First-principles data

r2SCAN gives monoclinic Hf₈C₄N₃ (space group C2/m, No. 12) a second-largest principal plasma energy ħω_p as a fraction of the largest of 0.93, a solar absorptance of a flat surface of 48 %, a visible light transmittance of a film 10 nm thick of 34 %, a plasmonic figure of merit −ε′/ε″ at 633 nm of 0.00, a reflectance R at λ = 633 nm of 49 % and an absolute reflectance anisotropy between polarizations at 633 nm of 1 points.

r2SCAN+rVV10 gives the (123̄2) surface of trigonal Cs₁₄Rb₄O₇ (space group P3̄, No. 147) a surface formation energy of 0.17 J/m^2.

r2SCAN gives rhombohedral Ti₄RuOs₃ (space group R3̄m, No. 166) a formation energy of -0.81 eV per atom.

r2SCAN predicts that cubic RaTaO₃ (space group Pm3̄m, No. 221) has a minimum plasma frequency over polarization directions of 4.76 eV, a second-largest principal plasma energy ħω_p as a fraction of the largest of 1, a solar absorptance of a flat surface of 35 %, a visible light transmittance of a film 10 nm thick of 97 %, a plasmonic figure of merit −ε′/ε″ at 633 nm of 4.66 and a reflectance R at λ = 633 nm of 81 %.